crystal; space group; theory; R(450 nm) [%]; R(550 nm) [%]; R(633 nm) [%]; R(650 nm) [%]
Ag2AlTeSe4; P1; r2SCAN+rVV10; 35; 35; 31; 31
La2PdGe2; C2/m; DFT-r2SCAN; 43; 45; 47; 47
Ba2AgAu7; P-4m2; DFT-r2SCAN; 37; 52; 53; 56
LaSc3Pt2; Pmc21; DFT-r2SCAN; 42; 50; 56; 56
Ta2Rh3Ir3; Pmmm; DFT-r2SCAN; 59; 61; 55; 54
NbRuTe; R-3m; r2SCAN+rVV10; 48; 45; 44; 44
Pt2RhGa; P4/mmm; DFT-r2SCAN; 61; 59; 54; 55
MnIrAl2; I4/mmm; DFT-r2SCAN; 45; 53; 51; 52